Computed values

[rev-vdW-DF2] CH3CNHCH3 adsorbed on CoSi2(110) exposing both Co and Si atoms (remark: this method missed its lab check): formation energy (gas-phase references: CH4, NH3, H2) = 2.18 eV
[r2SCAN] a-InGaO (In:Ga = 1:2), O atom (bonded to 3 Ga; 3.27 Å from the defect) at interstitial H (charge -1; as a hydroxyl; nearest metals Ga at 2.5 Å, Ga at 2.6 Å, In at 2.8 Å, In at 3.0 Å and In at 3.1 Å) (remark: not checked against measurements; a learned potential made the glass; metals trap two of the electrons, and in HSE06 such forms are almost never as stable as charge +1; includes a lasting rearrangement of the glass; without the cell's charged background, about 0.2 eV higher per unit of positive charge; with the core hole its sign may differ): initial-state O 1s core-level shift (CLS) from the mean O binding energy in the defect-free film = -0.60 eV, change in the atom's initial-state O 1s binding energy on introducing the defect = -0.18 eV
[RPBE at r²SCAN's lattice] zincblende gallium phosphide (F-43m), complex formed by phosphorus-site nitrogen and phosphorus-site tellurium (N_P–Te_P), charge +1, Cs symmetry, local vibrational mode: the highest of 3, mainly a stretch of Ga-N: harmonic vibrational frequency (64-site supercell, single k-point) = 500 cm-1
[PBEsol] gold (Fm-3m), Ge_Au at the 60° 1/2⟨110⟩ dislocation, b = 1/2⟨110⟩, line direction ⟨110⟩, slip plane (111), defect spacing of 8.7 Å along the line: Ge nearest-neighbour distance at the dislocation core = 2.67 angstrom, Löwdin atomic charge of Ge at the dislocation core = -0.78 e, distance from the dislocation core center to the most stable site = 6.1 angstrom, Voronoi excess volume of its most favourable core site before segregation = 0.0 %